{"compound": "Ga2Al3O8(100)", "space_group": "C2/m", "system": "13.5 Å thin film", "method": "HSE06", "E_vac − EF [eV]": 7.7}
{"compound": "TlCrVI6", "space_group": "P312", "system": "(11-20) surface, 10.6 Å film", "method": "HISS", "remark": "doubtful: it includes the strain energy of another functional's geometry", "specific surface energy [J m⁻²]": 0.2}
{"compound": "Zn2Cl3Br", "space_group": "Pmm2", "system": "Sb substituting for Zn (next to 2 Br and 2 Cl), 1 in 8", "method": "HISS", "calculated widest band gap in the vicinity of the Fermi level [eV]": 2.385, "calculated energy gap between occupied and unoccupied states [eV]": 2.385, "net μ_spin per cell [μ_B]": 1, "largest on-site spin moment [μ_B]": 0.424}
{"compound": "EuFe4Sb12", "space_group": "Im-3", "system": "Mn substituting for Fe, 1 in 8", "method": "PET-OMat-S (machine-learned potential)", "remark": "not the ground state", "substitution energy [eV]": 0.2}
{"compound": "SrPb2Te3", "space_group": "P-3m1", "method": "HSE06", "calculated bandgap energy [eV]": 1.7}
{"compound": "IrCo4Ag3(11-20)", "space_group": "P3m1", "system": "6.7 Å thin film", "method": "r2SCAN+rVV10", "magnetic moment per atom [μB/atom]": 1.1}
{"compound": "Sc2HfRu3", "space_group": "P-3m1", "system": "neutral vacancy on the Ru sublattice (next to 3 Hf and 5 Sc), 36-site supercell, all Δμ = 0 relative to the elemental phases", "method": "r²SCAN", "ΔEf [eV]": 2.1}
{"compound": "Hf2S", "space_group": "P63/mmc", "system": "(10-11) surface, 5.6 Å film", "method": "PBEsol", "average DOS within approximately ±0.2 eV of the Fermi level [states/eV per atom]": 0.887}
{"compound": "Pt4Ag5", "space_group": "I4/mmm", "system": "neutral Ag antisite on the Pt site, 27-atom supercell", "method": "r2SCAN-L", "average DOS within approximately ±0.4 eV of the Fermi level [states/eV per atom]": 0.545}
{"compound": "Ir2Rh", "space_group": "I41/amd", "system": "(001) surface, 5.7 Å film", "method": "LDA", "remark": "doubtful: it includes the strain energy of another functional's geometry", "specific surface energy [J m⁻²]": 3.3}
{"compound": "In2Te3(10-11)", "space_group": "R-3c", "system": "12.2 Å thin film", "method": "HSEsol", "calculated minimum vertical band gap [eV]": 0.990, "observed": "bulk In2Te3 (F-43m): smallest direct gap 1.14 eV (298 K)"}
{"compound": "PoHgSe2", "space_group": "C2/m", "system": "sheet, 4 layers", "method": "MGGAC", "me* [m_e]": 0.30}